According to r2SCAN, the 12 O atoms (those within 4 Å of the defect) at an O vacancy (charge +2; the missing O was bonded to 2 In and 1 Zn; nearest metals Zn at 2.8 Å, In at 2.9 Å, Zn at 3.2 Å, In at 3.3 Å and Ga at 3.6 Å) in low-density a-InGaZnO4 (ρ = 5.53 g/cm³) (remark: not checked against measurements; a learned potential made the glass; without the cell's charged background, about 0.2 eV higher per unit of positive charge) has an average initial-state O 1s core-level binding energy shift relative to the same atoms in the defect-free structure of 0.13 eV.